DFT results

Task: estimate the HSE06 hybrid DFT result for S_O (next to 2 Nb and 1 V) in monoclinic NbO₄V (P2/c, No. 13) (1 of 16 replaced).
Answer: a 4.774 Å, cell length b 5.642 Å, lattice parameter c 5.054 Å, average bond length at the dopant site (3 nearest neighbors) 2.395 Å and relative change in mean atomic volume 4.586 %

Task: estimate the r2SCAN meta-GGA result for Lu2Te3 (Fddd).
Answer: a 8.587 Å, cell length b 12.10 Å and lattice parameter c 25.65 Å

Task: estimate the r2SCAN meta-GGA result for tetragonal CaLa₂Mg₅ (I4/mmm, No. 139).
Answer: a 5.136 Å, lattice parameter c 17.50 Å, density ρ 3.162 g/cm^3, mean nearest-neighbour (NN) spacing 3.285 Å and min. internuclear distance 3.254 Å

Task: estimate the rev-vdW-DF2 result for monoclinic CuS₃Sn (P2₁/m, No. 11).
Answer: a 6.830 Å, cell length b 3.597 Å, lattice parameter c 9.301 Å, density ρ 4.120 g/cm^3, mean nearest-neighbour (NN) spacing 2.357 Å and ∠(a, c) of the conventional cell 100.8 °